CdHgSeS (R3m), 1 + 1 superlattice; vdW-DF-cx; density of states within about 0.4 eV of the Fermi level: 0.410 states/eV per atom
Co2GeMn2Si (P-3m1, #164), 2/2 superlattice; LDA; density of states within about 0.4 eV of the Fermi level: 0.849 states/eV per atom; spin polarisation near the Fermi level: -17.25 %; shear modulus (Hill average): 82.09 GPa; Young's modulus (Hill average): 220.2 GPa; largest spin moment on one atom: 2.126 μB; magnetocrystalline anisotropy (positive for an easy axis): -0.012 meV/atom
FeP2W (P63/mmc, #194); PBEsol; density of states within about 0.4 eV of the Fermi level: 0.702 states/eV per atom
AgCuPd3Sb (Pmmm, #47), 1/1 superlattice; vdW-DF2; density of states within about 0.4 eV of the Fermi level: 0.388 states/eV per atom